Compound, Symmetry, System, Functional, Result
OsHBr6, C2/m, -, TPSSh, largest spin moment on one atom 1.842 μB
ZrYF6, Fm-3m, +1% uniaxial strain along [110], r2SCAN, lowest optical phonon at the zone centre (negative if imaginary) 49.85 cm⁻¹